Simulation summary

the gas-phase protolysis Al(CH3CH(CH3)O)(CH3)Cl + HCl → Al(CH3CH(CH3)O)Cl2 + CH4 was studied in CCSD(T)//ωB97X-D3(BJ), where its 298 K reaction enthalpy equals -144.8 kJ mol⁻¹.
Sr5Ti4O13:Pb (Ruddlesden-Popper structure, 4 Pb in place of Sr per 2 f.u.) (minimum-energy arrangement found, unstressed, space group P-1, Ruddlesden-Popper parent axes a ≤ b) was studied in LDA (remark: not checked against measurements), where its lattice parameter a equals 3.847 Å, its b equals 3.892 Å, its lattice parameter c equals 35.765 Å, its formula-unit volume equals 267.33 Å³, its mean octahedron–anion–octahedron bond angle equals 170.4 degrees and its largest deviation of α, β or γ from 90° equals 3.3 degrees.
Within r²SCAN+rVV10, the reaction P2(g) → P2* (adsorption of a growth species) on clean AlSb (110) (1.61 nm² surface cell) (remark: not checked against measurements; includes a rearrangement of the surface) is found to have an Ead (< 0 for a bound adsorbate) of -1.36 eV.
Within r²SCAN ΔSCF, a defect pair of C at the N position and Li at the Al position in AlN (charge -1, atom: C with 3 Al at 1.93 Å and 1 Li at 2.49 Å, part of the defect) (remark: such values missed their lab check; less sure, as charge may have moved towards the hole) is found to have a C 1s XPS chemical shift vs. C on the N site (q = -1) of 2.24 eV and a final-state contribution to the C 1s core-level shift relative to C on the N site in charge state -1 of -0.87 eV.
Within r²SCAN with semicore states, a Zn atom (bonded to 4 O at 1.90 to 2.10 Å) in amorphous gallium zinc oxide with an atomic Ga:Zn ratio of 1:2 (quenched structure 7, no defects) (remark: such values missed their lab check; a learned potential made the glass; the sign means little, as η is near 1) is found to have a ⁶⁷Zn NQCC (C_Q) of -19.4 MHz.
A Ga atom (neighbours O at 1.86, 1.88 and 1.94 Å; H at 1.54 Å; nearest metal Ga at 3.12 Å; 1.54 Å from the defect) at interstitial H (charge -1; as H on metal; nearest metals Ga at 1.5 Å, Ga at 2.5 Å, Ga at 3.0 Å, Ga at 3.1 Å and Ga at 3.3 Å) in amorphous indium gallium oxide with an atomic In:Ga ratio of 1:2 was studied in r2SCAN (remark: such values missed their lab check; a learned potential made the glass; usually not the lowest form at this charge), where its ⁷¹Ga quadrupolar coupling constant C_Q equals -32.3 MHz and its asymmetry parameter of the nuclear quadrupole interaction equals 0.82.
Within RPBE//r²SCAN+rVV10, the reaction AlCH3(g) → AlCH3* (adsorption of a growth species) on clean InN(000-1)-2×2 with In adatoms (1.30 nm² cell) (remark: not checked against measurements; a bond of the slab itself opens) is found to have an Ead (< 0 for a bound adsorbate) of -5.07 eV.
Within rev-vdW-DF2, an ordered monolayer of the sulfonic acid C4H10O3S (R-SO3H → RSO3* + H*, R = butyl, H* on a surface anion) on bare (001) surface of the monoclinic polymorph of ZrO2 (2-molecule cell, 2.48 molecules/nm²) (remark: this kind of calculation missed its lab check; includes a rearrangement of the surface) is found to have a d_SAM (top uncoated-surface atom to top adsorbate atom, excl. H) of 4.4 Å.
the aqueous cleavage of the Si-C bond of SiF3-CH2Cl (a cluster model of a low-k film, as made or after a plasma) by F⁻ (with 3 extra explicit water molecules and 1 M etchant, via an associative route) was studied in r²SCAN-D4/SMD//B3LYP-D4 (remark: this method missed its lab check; the change with temperature is unreliable), where its log10 of the Eyring rate constant per bond (s⁻¹) at 80 °C and 1 M etchant equals -2.2.
Within harmonic transition-state theory on RPBE//rev-vdW-DF2, H loss from SiHF* to give SiF* and H* on the Si-terminated (210) facet of HfSi (axis convention b < c < a) is found to have a log₁₀ of the forward rate constant kf (s⁻¹) at 200 °C of 8.9, a log₁₀ of the forward rate constant kf (s⁻¹) at 300 °C of 9.7, a log₁₀ of the forward rate constant kf (s⁻¹) at 400 °C of 10.3 and a log₁₀(k_−1/s⁻¹), reverse step, per site with θ = 1 for each reacting adsorbate, T = 300 °C of 12.9.
The reaction O-SiH3* + H2Se → O-SiH2(SeH)* + H2 (co-reactant's ligand exchange; following O-H* + SiH3(NiPr2) → O-SiH3* + HNiPr2; the grafted Si is bonded to one O of the surface) on α-cristobalite SiO2(101) with 4.9 single silanols per nm² (1.63 nm² cell) was studied in r²SCAN+rVV10, where its pre-reaction HOMO level of the slab relative to E_vac equals -8.12 eV, its slab LUMO energy relative to vacuum before the reaction step equals -1.52 eV and its change in the supercell dipole moment along the outward surface normal from the pre-reaction surface to the TS equals -0.16 e Å.
Within HSE06 ΔSCF on r²SCAN+rVV10 geometries, a Cl atom (in ClMoO2; bonded to Mo) of reacted MoO2Cl2 (split into ClMoO2 (on O and Ti) and Cl (on Ti)) on bare rutile TiO2(110) (coverage 0.87 per nm²) (remark: not checked against measurements; other products may be lower) is found to have a Cl 2p3/2 binding energy shift relative to Cl bonded to Mo in gas-phase MoO2Cl2 of -1.01 eV.
Within r²SCAN+rVV10, cubic (zinc blende) Al0.67Sc0.33N with 4.17% cation substitution by Zn and 4.17% anion substitution by O (stress-free, Al30Sc16Zn2N46O2 SQS supercell, one configuration) (remark: not checked against measurements) is found to have an energy difference from the wurtzite phase, E − E_wurtzite of 104.8 meV per formula unit.
The reaction Al-O + H2 → Al-H + H-O of one molecule with one Al-O bond in HfAl2O5 (amorphous) (pre-reaction complex at one 1.66 Å bond chosen for a low-energy transition state, attacked Al bonded to 4 O, leaving O bonded to 2 Al, Al–O–Al angle 139°) was studied in r²SCAN+rVV10 (remark: a learned potential made the glass; other bonds change too), where its net Bader charge of the aluminum atom under attack equals 2.49 e, its Bader charge q(O) of the leaving atom equals -1.58 e, its net Bader charge on the reacting molecule's attacking H equals 0.04 e and its partial charge (Bader) on the transferred H equals -0.08 e.
tetragonal (P42/nmc) Hf0.5Zr0.5O2 co-doped with 3.12 at.% Sr and 3.12 at.% W (cation basis) (stress-free, Hf15Zr15SrWO64 SQS supercell, one configuration) was studied in HSE06 on r²SCAN+rVV10 geometries (remark: not checked against measurements), where its HOMO offset relative to the polar orthorhombic Pca2_1 phase, with levels aligned at the anions equals -0.16 eV and its CBM relative to the polar Pca21 phase's CBM, anion-aligned equals 0.26 eV.
The band of the Ir-C stretch of CH3 bonded to Ir (one mode per cell) at the reacting site before the step Me* + H* → CH4 (earlier: CH4 dissociates at a bond to H) on adsorbate-free Ir(111) (cell area 1.0 nm²) was studied in rev-vdW-DF2 (remark: such values missed their lab check in r2SCAN+rVV10), where its vibrational frequency in the harmonic approximation equals 490 cm^-1.
Within binary-encounter-Bethe (BEB) theory on Hartree-Fock orbitals with an ωB97M-V threshold, gaseous ScPhCl2 (name: dichloro(phenyl)scandium) (remark: not checked against measurements) is found to have a σ_ion (total, electron impact, 70 eV) of 21.2 Å², a σ_ion (total, electron impact, 100 eV) of 20.6 Å², a σ_ion (total, electron impact, 200 eV) of 16.2 Å², a σ_ion (total, electron impact, 500 eV) of 9.48 Å² and a σ_ion (total, electron impact, 1000 eV) of 5.74 Å².
the reaction Rh(acac)(cod)* → Rh(cyclo[CH2CH2CHCHCH2CHCHCH])(acac)* + H* on Rh(211) precovered with 11.2 H per nm² (1.78 nm² cell, acac: acetylacetonate, cod: 1,5-cyclooctadiene) was studied in optB88-vdW//rev-vdW-DF2 (remark: the same calculation in rev-vdW-DF2 missed its lab check on clean surfaces' barriers), where its energy barrier for the surface reaction from the adsorbed initial state equals 0.97 eV.
A defect pair of C at the Al position and La at the Al position in alpha-Al2O3 (charge -2, spin 1/2, about C1 symmetry, nucleus: Al with 3 O at 1.80 to 1.88 Å and 1 C at 2.11 Å, 2.11 Å from the atom with the most spin) was studied in PBEsol on HSE06 geometries, where its ²⁷Al nuclear quadrupole coupling constant (NQCC) equals 5.38 MHz and its ∫(ρ↑ − ρ↓) dV over the atom's Voronoi cell equals 0.017 electrons.
The 18 In atoms in amorphous multicomponent oxide with In, Ga and Zn cations in a mole ratio of 1:2:1 (quenched structure 5, no defects) was studied in LAK on r²SCAN geometries (remark: such values missed their lab check, which had only other elements; a learned potential made the glass), where its all-site mean magnitude of C_Q (e²qQ/h) for ¹¹⁵In equals 238 MHz, its mean absolute ¹¹⁵In C_Q of the 10 InO5 sites equals 263 MHz and its mean absolute ¹¹⁵In C_Q of the 7 InO6 sites equals 207 MHz.
Within ωB97M-V//r²SCAN+rVV10, the ligand transfer F* + Sn(acac)2 → acac* + SnF(acac), which hands acac to a top Hf atom (originally bonded to 6 F) on a-HfOF2 (1.39 nm² surface cell) (remark: not checked against measurements; one site of one small amorphous model) is found to have a pre-reaction adsorption energy, negative for a bound state of -1.42 eV, an overall reaction energy, separated reactants to separated products of -0.89 eV, a ΔE_rxn (separated reactants → adsorbed products, before desorption) of -1.86 eV and a ΔE_des of the gaseous product of 0.97 eV.
A Ga atom (in C2H6Ga; bonded to 2 C, and to 3 Pt of the surface) of the adsorbed product of the step GaMe3 → GaMe2* + Me* on adsorbate-free Pt(111) (0.94 nm⁻² coverage) was studied in r²SCAN ΔSCF on r²SCAN+rVV10 geometries (remark: not checked against measurements; the program warned about the relaxation's electronic state; the product may have lower forms), where its work-function-corrected Ga 2p3/2 core-level shift relative to Ga bonded to 3 C in gaseous GaMe3 (adsorbate-free surface Φ added) equals -1.53 eV, its initial-state part of the Ga 2p3/2 shift (relative to Ga bonded to 3 C in gaseous GaMe3, after adding the adsorbate-free surface's work function) equals 1.38 eV and its final-state (screening) part of the Ga 2p3/2 shift (relative to Ga bonded to 3 C in gaseous GaMe3, after adding the adsorbate-free surface's work function) equals -2.91 eV.
Within r²SCAN with semicore states, an O atom (bonded to 1 In and 3 Zn at 1.90 to 2.58 Å) in amorphous multicomponent oxide with In, Ga and Zn cations in a mole ratio of 1:1:2 (quenched structure 7, no defects) (remark: such values missed their lab check; a learned potential made the glass) is found to have a ¹⁷O C_Q of 1.77 MHz.
the gas-phase dissociative ionization e⁻ + MnCp(C2H4)(CO)2 → Mn(C2H4)(CO)2⁺ + Cp + 2 e⁻ was studied in ωB97M-V//ωB97X-D3(BJ) (remark: not checked against measurements; the double hybrid and the other functionals disagree), where its Eth (thermochemical, 0 K) equals 9.72 eV.